First-principles data

LiMnTiF6 (space group P321)
functional: PBE+U
largest spin moment on one atom: 4.680 μB